{"formula": "MgBeO2", "sg": "Cm", "xc": "DFT (r2SCAN)", "mean distance from Be to its 4 nearest neighbours [Å]": 1.726, "mean distance from Mg to its 4 nearest neighbours [Å]": 1.921}
{"formula": "BeZnCd2S2Se2", "sg": "Pm", "xc": "DFT (r2SCAN)", "mean distance from Be to its 4 nearest neighbours [Å]": 2.229, "mean distance from Zn to its 4 nearest neighbours [Å]": 2.383}
{"formula": "BeGePAs", "sg": "Cc", "xc": "hybrid DFT (HSE06)", "mean distance from Be to its 4 nearest neighbours [Å]": 2.211}